{"formula": "Ga3In3Sc2N8", "sg": "Cm", "case": "In_Ga^× center (site 2 of 3), 32-atom simulation cell", "xc": "r2SCAN+D3(BJ)-ATM", "calculated maximum gap around the Fermi energy [eV]": 1.507, "calculated HOMO-LUMO gap [eV]": 1.507}
{"formula": "Al2Ga4InAs7", "sg": "R3m", "xc": "MS-PBEl", "calculated maximum gap around the Fermi energy [eV]": 0.434, "calculated HOMO-LUMO gap [eV]": 0.434}
{"formula": "MnZnY2O6", "sg": "C2/m", "case": "vanadium on the manganese site, 1/4 substitution", "xc": "PBEsol", "remark": "doubtful", "calculated maximum gap around the Fermi energy [eV]": 1.592}
{"formula": "HgAg2SiS2Se2", "sg": "Fmm2", "case": "Te_S center, 1/8 substitution", "xc": "r²SCAN", "calculated maximum gap around the Fermi energy [eV]": 0.347, "calculated HOMO-LUMO gap [eV]": 0.347}